DFT results

sphalerite-type cadmium(II) telluride, nearest-neighbor In_Cd–Na_Cd pair by HSE06 => binding energy (positive if they attract) (Fermi level at the valence band's top) 0.32 eV, binding energy (positive if they attract) (Fermi level at mid-gap) 0.32 eV, binding energy (positive if they attract) (Fermi level at the conduction band's bottom) 0.32 eV, binding energy (positive if they attract) (between neutral defects) 1.83 eV
baddeleyite-type hafnium(IV) oxide, nearest-neighbor Ca_Hf–Si_Hf pair by HSE06 (remark: the host may rearrange around Ca_Hf–Si_Hf(+1); a lower state of Ca_Hf–Si_Hf(+1) may be missing; the host may rearrange around Ca_Hf(0)) => binding energy (positive if they attract) (Fermi level at the host's own trapped hole's level) 1.27 eV
2H-aluminium nitride, nearest-neighbor S_N–Nᵢ pair by HSE06 (remark: the host may rearrange around S_N–N_i(-2)) => binding energy (positive if they attract) (Fermi level at the conduction band's bottom) 1.50 eV
quartz (silicon(IV) oxide) (P3₂21, No. 154), nearest-neighbor Vac_Si–Liᵢ pair by HSE06 (remark: the host may rearrange around v_Si–Li_i(+1)) => binding energy (positive if they attract) (Fermi level at the valence band's top) -0.09 eV
4H-SiC (P63mc), B on C's site next to vanadium (V, which isn't a vacancy) on Si's site by r²SCAN => binding energy (positive if they attract) (B_C(-1) + V_Si(+1) → B_C–V_Si(0)) 0.92 eV, binding energy (positive if they attract) (B_C(-1) + V_Si(0) → B_C–V_Si(-1)) 0.00 eV, binding energy (positive if they attract) (B_C(-1) + V_Si(-1) → B_C–V_Si(-2)) -0.84 eV
bixbyite diindium trioxide (Ia-3, No. 206), nearest-neighbor C_O–W_In pair by HSE06 (remark: C_O–W_In(+5) has rearranged away from the named sites; the host may rearrange around C_O–W_In(+5); C_O–W_In(+5) may not be converged; a level of C_O–W_In may be missing) => binding energy (positive if they attract) (C_O(+2) + W_In(+3) → C_O–W_In(+5)) -1.59 eV
hexagonal lanthanum sesquioxide, nearest-neighbor Sr_La–Vac_O pair by PBE0 => binding energy (positive if they attract) (Sr_La(-1) + v_O(+2) → Sr_La–v_O(+1)) 0.38 eV, binding energy (positive if they attract) (Sr_La(-1) + v_O(+1) → Sr_La–v_O(0)) 0.21 eV, binding energy (positive if they attract) (Sr_La(-1) + v_O(0) → Sr_La–v_O(-1)) 0.00 eV, binding energy (positive if they attract) (Sr_La(-1) + v_O(-2) → Sr_La–v_O(-3)) -0.25 eV
cubic scandium sesquioxide, nearest-neighbor F_O–Mg_Sc pair by HSE06 => binding energy (positive if they attract) (Fermi level at mid-gap) 0.52 eV, binding energy (positive if they attract) (between neutral defects) 5.10 eV
ZB gallium monoarsenide, nearest-neighbor Be_Ga–In_Ga pair by HSE06 => binding energy (positive if they attract) (Be_Ga(-1) + In_Ga(0) → Be_Ga–In_Ga(-1)) 0.03 eV
diamond cubic elemental silicon (Fd-3m, No. 227), nearest-neighbor Ga_Si–Ga_Si pair by HSE06 => binding energy (positive if they attract) (Fermi level at the valence band's top) 0.84 eV, binding energy (positive if they attract) (Fermi level at mid-gap) -0.28 eV, binding energy (positive if they attract) (Fermi level at the conduction band's bottom) -0.60 eV, binding energy (positive if they attract) (between neutral defects) 0.84 eV
monoclinic zirconium(IV) oxide, nearest-neighbor Fᵢ–Hᵢ pair by HSE06 (remark: F_i–H_i can rearrange into a lower defect; F_i can rearrange into a lower defect) => binding energy (positive if they attract) (Fermi level at mid-gap) 0.65 eV, binding energy (positive if they attract) (Fermi level at the conduction band's bottom) -0.07 eV
monoclinic gallium sesquioxide, nearest-neighbor C_O–Fe_Ga pair by PBE0 => binding energy (positive if they attract) (C_O(+3) + Fe_Ga(0) → C_O–Fe_Ga(+3)) 0.63 eV, binding energy (positive if they attract) (C_O(+1) + Fe_Ga(0) → C_O–Fe_Ga(+1)) 0.62 eV, binding energy (positive if they attract) (C_O(0) + Fe_Ga(0) → C_O–Fe_Ga(0)) -0.17 eV, binding energy (positive if they attract) (C_O(-1) + Fe_Ga(0) → C_O–Fe_Ga(-1)) 0.10 eV, binding energy (positive if they attract) (C_O(-1) + Fe_Ga(-1) → C_O–Fe_Ga(-2)) -0.27 eV
hexagonal germanium(IV) oxide, nearest-neighbor Al_Ge–Vac_O pair by HSE06 => binding energy (positive if they attract) (Al_Ge(-1) + v_O(+2) → Al_Ge–v_O(+1)) 1.65 eV, binding energy (positive if they attract) (Al_Ge(-1) + v_O(+1) → Al_Ge–v_O(0)) 1.40 eV, binding energy (positive if they attract) (Al_Ge(-1) + v_O(0) → Al_Ge–v_O(-1)) -0.37 eV
hexagonal gallium mononitride, nearest-neighbor Fe_Ga–P_N pair by HSE06 => binding energy (positive if they attract) (Fe_Ga(0) + P_N(+1) → Fe_Ga–P_N(+1)) 0.89 eV, binding energy (positive if they attract) (Fe_Ga(0) + P_N(0) → Fe_Ga–P_N(0)) 0.13 eV, binding energy (positive if they attract) (Fe_Ga(-1) + P_N(0) → Fe_Ga–P_N(-1)) 0.27 eV
diamond-cubic germanium, nearest-neighbor Sb_Ge–Sn_Ge pair by HSE06 => binding energy (positive if they attract) (Fermi level at the valence band's top) 0.00 eV, binding energy (positive if they attract) (Fermi level at mid-gap) 0.00 eV, binding energy (positive if they attract) (Fermi level at the conduction band's bottom) 0.00 eV, binding energy (positive if they attract) (between neutral defects) 0.00 eV
cubic yttrium sesquioxide (Ia-3, No. 206), nearest-neighbor Ge_Y–Vac_O pair by HSE06 => binding energy (positive if they attract) (Ge_Y(+1) + v_O(+2) → Ge_Y–v_O(+3)) 0.62 eV, binding energy (positive if they attract) (Ge_Y(+1) + v_O(0) → Ge_Y–v_O(+1)) 2.41 eV, binding energy (positive if they attract) (Ge_Y(-1) + v_O(0) → Ge_Y–v_O(-1)) 1.09 eV